Computed values

the reaction HCOOH* → CHOH* + O* on Mo(110) precovered with 10.7 CO per nm², 1.12 nm² cell / rev-vdW-DF2 / O-C distance in the transition state (breaking bond): 2.10 Å / magnitude of the transition state's imaginary frequency (rigid slab): 192 cm-1 / net Bader charge on the adsorbate in the transition state: -0.95 e / zero-point correction to the forward barrier: -0.10 eV